{"compound": "HMnCl₃", "space_group": "P-1, triclinic", "system": "two-dimensional (2D) nanosheet, 2L", "method": "HISS", "remark": "not the ground state", "maximum local spin moment [μB]": 4.621}
{"compound": "Ru₃AuAl₄", "space_group": "Pmmm, orthorhombic", "system": "gallium on the aluminum site (next to 6 Al and 8 Ru), 1 of 16 replaced", "method": "DFT-r2SCAN", "substitutional energy [eV]": 0.86}